C6H12ClNO3 (P21) / r2SCAN+rVV10 / C 2p orbital occupancy per atom: 2.7 / normalized first moment of the occupied C 2p projected density of states about the VBM: -4.69 eV / H 1s orbital occupancy per atom: 0.6 / normalized first moment of the occupied H 1s projected density of states about the VBM: -5.32 eV / O 2p orbital occupancy per atom: 4.6 / normalized first moment of the occupied O 2p projected density of states about the VBM: -3.43 eV